With r2SCAN+rVV10, we obtain for the band of the S-H stretch of SH bonded to Ge (one mode per cell) at the reacting site after the step H2S(g) → SH* + H* (at two bonded surface atoms (bare Ge and bare Ge)) on otherwise H-terminated Ge(110) (1.4 nm² surface cell) (remark: the product may have lower forms) a harmonic wavenumber of 2651 cm-1, an anharmonic wavenumber (Morse estimate) of 2542 cm-1 and a harmonic wavenumber with D in place of H of 1904 cm-1.